r2SCAN gives ZrMn6Al6 in Imm2, No. 44 a field gradient Vzz (Zr) of 2.57 ×10²¹ V/m², a field gradient's asymmetry (Zr) of 0.27, a quadrupole coupling size (Zr) of 10.9 MHz and a highest NQR line (Zr) of 3.23 MHz.
r2SCAN+rVV10 predicts that Cs5P2Br2 in Cmce, No. 64 has a field gradient Vzz (P) of -8.68 ×10²¹ V/m², a field gradient's asymmetry (P) of 0.19, a field gradient Vzz (Br) of 1.04 ×10²¹ V/m², a field gradient's asymmetry (Br) of 0.09, a quadrupole coupling size (Br) of 7.74 MHz and a highest NQR line (Br) of 3.88 MHz.
r2SCAN gives V4CAs2N in P-3m1, No. 164 a field gradient Vzz (N) of -0.03 ×10²¹ V/m².
r2SCAN+rVV10 gives BaSnP2 in I-42d, No. 122 a field gradient Vzz (Ba) of 8.40 ×10²¹ V/m², a field gradient's asymmetry (Ba) of 0.00, a quadrupole coupling size (Ba) of 48.0 MHz, a highest NQR line (Ba) of 24.0 MHz, a field gradient Vzz (Sn) of 10.2 ×10²¹ V/m² and a field gradient's asymmetry (Sn) of 0.00.